vdW-DF2 predicts that a neutral vacant barium site (4-fold site) in Ba$_{4}$MgIn (P4/mmm, #123) (24-atom simulation cell) has a density of states N(E) averaged over approximately E$_{F}$ ± 0.4 eV of 1.175 states/eV per atom.

DFT-r2SCAN gives ordered B$_{3}$Al$_{0.5}$In$_{0.5}$Sb$_{3}$As (Fmm2, #42) a density of states N(E) averaged over approximately E$_{F}$ ± 0.4 eV of 0.087 states/eV per atom and an excess enthalpy over a mechanical mixture of Pmm2 B$_{3}$AlSb$_{3}$As and Pmm2 B$_{3}$InSb$_{3}$As of 3.323 meV atom⁻¹.

r2SCAN+rVV10 predicts that Co2MgSi (Immm) has a density of states N(E) averaged over approximately E$_{F}$ ± 0.4 eV of 0.480 states/eV per atom.

v2-sregTM gives CaNiAsN (P4/nmm, #129) a density of states N(E) averaged over approximately E$_{F}$ ± 0.4 eV of 0.374 states/eV per atom.

DFT-PBEsol predicts that a substitutional molybdenum impurity at the tungsten site in WRuB$_{4}$ (P$\bar{6}$m2, #187) (on 1 of 4 sublattice sites) has a density of states N(E) averaged over approximately E$_{F}$ ± 0.4 eV of 0.305 states/eV per atom.

r2SCAN+D3(BJ)-ATM predicts that As substituting for N in ScZrN2 (R-3m) (1 in 14) has a density of states N(E) averaged over approximately E$_{F}$ ± 0.4 eV of 0.237 states/eV per atom.

DFT-r2SCAN predicts that Y$_{6}$Al$_{2}$O (Fm$\bar{3}$m, #225) has a density of states N(E) averaged over approximately E$_{F}$ ± 0.4 eV of 0.866 states/eV per atom.

BLYP predicts that a neutral Sc vacancy (site 3 of 3) in Sc5ZrSb6 (C2/m) (48-atom cell) has a density of states N(E) averaged over approximately E$_{F}$ ± 0.4 eV of 0.273 states/eV per atom.

r2SCAN+SOC gives a substitutional magnesium impurity at the calcium site in Ca$_{2}$LaAl$_{9}$ (R$\bar{3}$m, #166) (on 1 of 8 sublattice sites) a density of states N(E) averaged over approximately E$_{F}$ ± 0.4 eV of 0.411 states/eV per atom.

SOGGA gives TaMo$_{4}$ (I4/mmm, #139) a density of states N(E) averaged over approximately E$_{F}$ ± 0.4 eV of 0.487 states/eV per atom.

r2SCAN+SOC gives In substituting for Al (site 2 of 3) in TaIr4Al5 (P4/mmm) (1 in 20) a density of states N(E) averaged over approximately E$_{F}$ ± 0.4 eV of 0.246 states/eV per atom.

DFT-r2SCAN gives BaCu$_{3}$O$_{4}$ (Cmmm, #65) a density of states N(E) averaged over approximately E$_{F}$ ± 0.4 eV of 0.360 states/eV per atom and a maximum local spin moment of 0.000 μ_B.

DFT-PBEsol gives a substitutional gold impurity at the platinum site in SrMgHfPt$_{2}$ (I$\bar{4}$m2, #119) (on 1 of 10 sublattice sites) a density of states N(E) averaged over approximately E$_{F}$ ± 0.4 eV of 0.702 states/eV per atom.

DFT (LDA) gives a substitutional nickel impurity at the cobalt site in Y$_{2}$CoZn (Fm$\bar{3}$m, #225) (on 1 of 8 sublattice sites) a density of states N(E) averaged over approximately E$_{F}$ ± 0.4 eV of 0.763 states/eV per atom.

M06-SX predicts that ZrRuCoGa (F$\bar{4}$3m, #216) has a density of states N(E) averaged over approximately E$_{F}$ ± 0.4 eV of 0.023 states/eV per atom.

DFT-PBEsol predicts that Hf$_{4}$IrAuSi$_{4}$ (P4/m, #83) has a density of states N(E) averaged over approximately E$_{F}$ ± 0.4 eV of 0.407 states/eV per atom and an excess enthalpy over a mechanical mixture of P4/mbm Hf$_{2}$IrSi$_{2}$ and P4/mbm Hf$_{2}$AuSi$_{2}$ of 13.71 meV atom⁻¹.

SOGGA predicts that a neutral vacant copper site (next to 4 Al and 8 Pt) in RuPt$_{4}$Cu$_{2}$Al (P4/mmm, #123) (32-atom simulation cell) has a density of states N(E) averaged over approximately E$_{F}$ ± 0.4 eV of 0.970 states/eV per atom.

DFT (LDA) gives a neutral zinc interstitial in ScNiZn$_{3}$ (Pm$\bar{3}$m, #221) (30-atom simulation cell) a density of states N(E) averaged over approximately E$_{F}$ ± 0.4 eV of 0.470 states/eV per atom.

optB88-vdW predicts that a substitutional vanadium impurity at the niobium site (site 2 of 2) in Nb$_{2}$Mo$_{2}$CN$_{3}$ (P3m1, #156) (V doping level: 12.5%) has a density of states N(E) averaged over approximately E$_{F}$ ± 0.4 eV of 0.446 states/eV per atom.

DFT-PBEsol predicts that rutile vanadium dioxide (P4$_{2}$/mnm, #136) has a density of states N(E) averaged over approximately E$_{F}$ ± 0.4 eV of 0.541 states/eV per atom, a spin polarisation of the electronic states near the Fermi level of 69.62 % and a maximum local spin moment of 0.861 μ_B.

MS0 predicts that a neutral indium antisite on the bismuth site in Au$_{3}$InSnBi (R3, #146) (24-atom simulation cell) has a density of states N(E) averaged over approximately E$_{F}$ ± 0.4 eV of 0.413 states/eV per atom.

DFT-r2SCAN predicts that LuIrAl (P$\bar{6}$2m, #189) has a density of states N(E) averaged over approximately E$_{F}$ ± 0.4 eV of 0.563 states/eV per atom.

DFT-HSE06 gives a neutral magnesium antisite on the strontium site in SrMg$_{2}$Ag$_{2}$Sn$_{2}$ (R$\bar{3}$m, #166) (28-atom simulation cell) a density of states N(E) averaged over approximately E$_{F}$ ± 0.4 eV of 0.220 states/eV per atom.

HSE12s predicts that As substituting for Ge in Y5Ge3 (P63/mcm) (1 in 12) has a density of states N(E) averaged over approximately E$_{F}$ ± 0.4 eV of 0.470 states/eV per atom.